Formula; Space group; Case; Method; Remark; Result
Mg2Ge3O8; C2/m; self-trapped hole; r²SCAN; -; "trapping energy 0.92 eV; level above valence band 2.20 eV; distortion energy 1.28 eV; hopping barrier 0.41 eV"
Al2Co3Si3(001) surface; P-1, triclinic; half a plane of Si termination above Co and Si and, on the other side, half a plane of Si termination above Al; r²SCAN; -; "mean surface energy 1.65 J/m²; mean tensile surface stress averaged over directions 2.6 N/m"
MgCu2SiS4; I-42m, tetragonal; P-for-Si substitution (P_Si); r2SCAN with HSE06 band edges; -; "unpaired electrons (charge +1) 0.00; unpaired electrons (charge 0) 1; unpaired electrons (charge -1) 0.00; unpaired electrons (charge -3) 0.00"
X2-Y2SiO5; C2/c, monoclinic; Si vacancy (V_Si); r2SCAN with HSE06 band edges; -; "zero phonon line (electron capture at charge -3) 3.38 eV; relaxation energy (electron capture at charge -3) 1.00 eV; mean phonon energy (electron capture at charge -3) 57 meV; lower bound on the Huang Rhys factor (electron capture at charge -3) 17.6; classical barrier to nonradiative capture (electron capture at charge -3) 1.43 eV; emission peak if radiative (electron capture at charge -3) 2.38 eV"
α-Al2O3; R-3c; N on O's site next to N on O's site; HSE06; -; "binding energy (positive if they attract) (Fermi level at mid-gap) -0.45 eV; binding energy (positive if they attract) (Fermi level at the conduction band's bottom) -0.45 eV; binding energy (positive if they attract) (between neutral defects) 0.98 eV"
Ruddlesden-Popper SrLa2Al2O7; I4/mmm; La vacancy, in the growth that favours it most; r2SCAN with HSE06 band edges; further charges may be stable; "formation energy with Fermi level at valence band top (charge -1) 6.84 eV; formation energy with Fermi level at valence band top (charge -2) 6.88 eV; formation energy with Fermi level at valence band top (charge -3) 8.34 eV"
rock-salt SnP; -; -; r²SCAN; -; volume 21.4 Å³/atom
monoclinic ZrO2; P21/c; Ca on Zr's site next to interstitial H; HSE06; -; "binding energy (positive if they attract) (Fermi level at mid-gap) 0.74 eV; binding energy (positive if they attract) (Fermi level at the conduction band's bottom) -0.19 eV"
low quartz (SiO2); -; oxygen divacancy (V_O–V_O); PBE0; v_O–v_O(+2) may not be converged; binding energy (positive if they attract) (v_O(0) + v_O(+2) → v_O–v_O(+2)) 0.92 eV
ordered Sr0.25Ca0.75Al2(10-11) surface; R3m, rhombohedral; Ca termination above 3 Al, Ca, Al and Ca; r²SCAN; -; work function 3.27 eV
Cu2MgSiTe4; I-42m; (101) surface, ending in half a plane of Mg over Te, from the bulk band edges; r2SCAN+rVV10; -; electron affinity 4.04 eV
Ru6WSc5(001) surface; Cmmm, orthorhombic; half a plane of Sc termination above 3 Ru; r²SCAN; -; work function 3.00 eV
CrCaF5(11-2) surface; C2/c, monoclinic; F termination above F, F and Ca2Cr2F4; r2SCAN+U; -; surface energy 0.57 J/m2
Mg2ZnS3; Cc; (010) surface, ending in MgZnS2 over Mg2S2; r²SCAN; -; computed gap at face 3.60 eV
Mn2YSi2(001) surface; I4/mmm, tetragonal; half a plane of Y termination above Si; r²SCAN; -; work function 2.88 eV
YZnPO; R-3m; Y vacancy, in the growth that favours it most; r2SCAN with HSE06 band edges; -; formation energy with Fermi level in mid gap 1.20 eV